## Pb3S2Te (space group P-3m1, #164)
r2SCAN meta-GGA results
lattice parameter a: 4.357 Å
lattice parameter c: 21.32 Å
ρ: 7.708 g cm⁻³
average nearest-neighbor distance: 3.062 Å

## Be4HgSSe4 (space group R3m, #160)
PET-OMat-S (machine-learned potential) results
atomic volume: 18.9 Å3/atom

## Co2Cu3Pd2 (space group Imm2, #44)
PET-OMat-S (machine-learned potential) results
lowest zone-center optical phonon frequency (negative if imaginary): 65.54 cm⁻¹

## S3SeY4 (space group Cmmm, #65)
r2SCAN meta-GGA results
atomic volume: 21.8 Å3/atom